Simulation summary

wurtzite AlN (P63mc), K on Al's site, charge -1, spin 1/2, about Cs symmetry, nucleus: Al with 4 N at 1.88 to 1.90 Å, 3.2 Å from the atom with the most spin, mean of 2 alike
functional: DD-PBE0 on HSE06 geometries
²⁷Al nuclear quadrupole coupling constant (NQCC): 2.26 MHz
local spin population from Voronoi analysis: -0.001 electrons